compound, symmetry, case, theory, remark, average electron effective mass [m0]
Cs2Rb2OAt2, I4/mmm, -, r2SCAN meta-GGA, -, 0.31
Li2AgPSe4, I-42m, -, PBEsol+D3(BJ), -, 0.38
GaGeO3, P-31m, -, SCAN+rVV10, -, 0.29
LuTaO4, C2/m, -, DFT (PBEsol), -, 1.01
LiCaAs, P4/nmm, -, HSE06 hybrid DFT, -, 0.25
WMo2SSe5, Cm, -, TASK, doubtful, 0.63
ZrSnSSe3, Pm, "sheet, 2 layers", r2SCAN+D3(BJ), -, 0.62
In2S3, Cmc21, "sheet, 1 layer", HSEsol, -, 0.27
PoHgSe2, C2/m, "sheet, 4 layers", r2SCAN+D3(BJ), -, 0.29
Ba2SrZr2PbO9, P-3m1, -, DFT (PBEsol), -, 0.65
Pb3CdSSe3, Cm, -, DFT (PBEsol), -, 0.19
Ca3InN3, Cmcm, -, r2SCAN meta-GGA, -, 0.22
Ga2SeS, P2/m, -, HSE06+D3(BJ), -, 0.21
Lu2VBiO8, I-4, -, BLYP+U, doubtful, 5.35
ZrSSe, P2/m, -, r2SCAN+D3(BJ), -, 0.50
Ga4AlBAs4Sb2, Cm, -, optB88-vdW, doubtful: the gap is so narrow that the bands may be inverted, 0.04
W2S3Te, Cm, -, HISS, -, 0.47
AcFBrI, R3m, "sheet, 3 layers", LDA (VWN), -, 0.51
InAl2B2As5, Cm, -, r2SCAN+SOC, -, 0.33
ordered Ba0.8Ca0.2F2, I4/m, -, r2SCAN meta-GGA, -, 0.54
Zn3SiGe2P6, C2, -, PBEsol+D3(BJ), -, 0.18
GaAlSe3, C2/m, -, PBEsol+D3(BJ), -, 0.18
In3Ga3Se4Te2, Cm, -, r2SCAN+D3(BJ), -, 0.14
ZrGeO4, I41/amd, -, DFT-LDA, -, 0.59
KAlS2, C2/c, -, r2SCAN meta-GGA, -, 0.35
Rb2Cd2OSe2, C2/m, -, r2SCAN meta-GGA, -, 0.23
PbBiPO5, P-1, -, r2SCAN+rVV10, -, 0.65
CaAu2GeS2Se2, C2, -, DFT (PBEsol), -, 0.30
HHgOF, Pmn21, -, SCAN, -, 0.33
C3NH5Br, P-1, -, DFT-LDA, doubtful: it relaxed to a cell whose proportions differ from the given one's by over 8%, 2.24
ordered GaTe0.5S0.5, C2/m, -, HSE06+D3, -, 0.30
BaSr3Cu2As2O2, Pm, -, r2SCAN+rVV10, -, 0.88